First-principles data

Q: What does rev-vdW-DF2 give for CH₃C(N)N adsorbed on CoAl(110) exposing both Al and Co atoms?
A: The minimum bond length from adsorbed-species carbon to surface cobalt is 1.99 Å, the minimum bond length from adsorbed-species nitrogen to surface aluminum is 1.90 Å, the minimum bond length from adsorbed-species nitrogen to surface cobalt is 1.92 Å, the length of the C–H bond in the adsorbed state is 1.10 Å, the adsorbate C–C bond length is 1.50 Å and the length of the C–N bond in the adsorbed state is 1.38 Å.

Q: What does rev-vdW-DF2 give for CH3CH(CH)NC(CH3)NCH(CH2)CH3 adsorbed on Co(0001)?
A: The minimum bond length from adsorbed-species carbon to surface cobalt is 1.91 Å, the minimum bond length from adsorbed-species nitrogen to surface cobalt is 1.96 Å, the minimum bond length from adsorbed-species hydrogen to surface cobalt is 1.80 Å, the largest C-C bond length inside the adsorbate is 1.54 Å, the length of the longest C-N bond within the adsorbed species is 1.49 Å and the length of the C–H bond in the adsorbed state is 1.15 Å.

Task: estimate the rev-vdW-DF2 result for CoCp2 adsorbed on Co/Si-terminated CoSi(100).
Answer: minimum bond length from adsorbed-species carbon to surface cobalt 2.21 Å, length of the longest Co-C bond within the adsorbed species 2.17 Å and largest C-C bond length inside the adsorbate 1.47 Å

Task: estimate the r2SCAN+rVV10 result for CpH adsorbed on bare CoSi2(111), ending in a Si-Co-Si trilayer (coverage 0.91 per nm², intact).
Answer: min. d(C–Co), adsorbate C to surface Co 2.19 Å, min. d(C–Si), adsorbate C to surface Si 1.94 Å, largest change in d(C–C) from the free to the adsorbed molecule 0.153 Å and largest adsorption-induced change in C-H bond length 0.011 Å